Formula & Symmetry & Functional & Result \\
\hline
SnLa₁₂Si₆ & Im3̄, #204 & r2SCAN & modulus of rigidity (G) 10.1 GPa; Young's modulus 28.2 GPa; Poisson's ratio 0.39; ρ_calc 5.56 g cm⁻³; modulus of hydrostatic compression 41.9 GPa; elastic anisotropy (universal index) 3.3 \\
CdNa₂Ge₂Se₆ & Cc, #9 & r²SCAN+rVV10 & occupied Se 4p band center relative to the valence band maximum -1.92 eV \\